{"compound": "GdOs2CP", "space_group": "Cmcm", "method": "r2SCAN", "Fermi-level DOS including spin-orbit effects [per eV per atom]": 0.34}
{"compound": "HfZr14Nb", "space_group": "Amm2", "method": "r2SCAN", "Fermi-level DOS including spin-orbit effects [per eV per atom]": 1.01, "E_coh with spin-orbit coupling [eV/atom]": 5.61}
{"compound": "YbZn₁₁", "space_group": "I4₁/amd, #141", "method": "r2SCAN", "Fermi-level DOS including spin-orbit effects [per eV per atom]": 0.34}
{"compound": "ThIrGa", "space_group": "P-62m, #189", "method": "r2SCAN", "Fermi-level DOS including spin-orbit effects [per eV per atom]": 0.56}
{"compound": "MgPtBi", "space_group": "F-43m, #216", "method": "r2SCAN", "Fermi-level DOS including spin-orbit effects [per eV per atom]": 0.35}
{"compound": "SmIrSb", "space_group": "Pnma, #62", "method": "r2SCAN", "Fermi-level DOS including spin-orbit effects [per eV per atom]": 0.49}
{"compound": "Ca₃Ir₂C", "space_group": "C2/c, #15", "method": "r2SCAN", "Fermi-level DOS including spin-orbit effects [per eV per atom]": 0.48, "E_coh with spin-orbit coupling [eV/atom]": 4.85}
{"compound": "Na₂UZr₂Se₆", "space_group": "C2/m, #12", "method": "r2SCAN+rVV10", "Fermi-level DOS including spin-orbit effects [per eV per atom]": 0.34}
{"compound": "SrIr₆In₁₂", "space_group": "R-3m, #166", "method": "r2SCAN", "Fermi-level DOS including spin-orbit effects [per eV per atom]": 0.36}
{"compound": "YMg2CBi", "space_group": "P4/mmm", "method": "r2SCAN", "Fermi-level DOS including spin-orbit effects [per eV per atom]": 0.09}
{"compound": "Mg₂Pt₃In", "space_group": "Cmmm, #65", "method": "r2SCAN", "Fermi-level DOS including spin-orbit effects [per eV per atom]": 0.20}
{"compound": "AgTeSe₃", "space_group": "C2/m, #12", "method": "r2SCAN+rVV10", "Fermi-level DOS including spin-orbit effects [per eV per atom]": 0.26}
{"compound": "ScPdAu₆", "space_group": "C2/m, #12", "method": "r2SCAN", "Fermi-level DOS including spin-orbit effects [per eV per atom]": 0.38}
{"compound": "Mg₅In₆Sn", "space_group": "Immm, #71", "method": "r2SCAN", "Fermi-level DOS including spin-orbit effects [per eV per atom]": 0.38}
{"compound": "Zr5FeBi3", "space_group": "P-62m", "method": "r2SCAN", "Fermi-level DOS including spin-orbit effects [per eV per atom]": 0.53}
{"compound": "ThCrB₄", "space_group": "Pbam, #55", "method": "r2SCAN", "Fermi-level DOS including spin-orbit effects [per eV per atom]": 0.22}
{"compound": "L12-ordered AgAu₃", "method": "r2SCAN", "Fermi-level DOS including spin-orbit effects [per eV per atom]": 0.27}
{"compound": "BaPt₄Zn₉", "space_group": "I4/mcm, #140", "method": "r2SCAN", "Fermi-level DOS including spin-orbit effects [per eV per atom]": 0.42}
{"compound": "MgPt₇Sb₂", "space_group": "I4/mmm, #139", "method": "r2SCAN", "Fermi-level DOS including spin-orbit effects [per eV per atom]": 0.46}
{"compound": "Au₄Bi₃Sb", "space_group": "Pm-3m, #221", "method": "r2SCAN+rVV10", "Fermi-level DOS including spin-orbit effects [per eV per atom]": 0.48}
{"compound": "Sc5Pd4Sn", "space_group": "P4/mmm", "method": "r2SCAN", "Fermi-level DOS including spin-orbit effects [per eV per atom]": 0.64}
{"compound": "TaCoNiZn", "space_group": "F-43m", "method": "r2SCAN", "Fermi-level DOS including spin-orbit effects [per eV per atom]": 0.22, "E_coh with spin-orbit coupling [eV/atom]": 4.78}
{"compound": "Rb₄PaNp₃S₈", "space_group": "R-3m, #166", "method": "r2SCAN+rVV10", "Fermi-level DOS including spin-orbit effects [per eV per atom]": 0.46}
{"compound": "LaPd₈Au₄", "space_group": "I4/mmm, #139", "method": "r2SCAN", "Fermi-level DOS including spin-orbit effects [per eV per atom]": 0.58}